Calculated properties

the Zr₅AgSn₃(0001) surface [P6₃/mcm, no. 193] was studied in r2SCAN meta-GGA, where its E_vac − EF equals 3.43 eV.

The (201) surface of YCoSn [Pnma] was studied in r2SCAN meta-GGA, where its E_vac − EF equals 3.83 eV.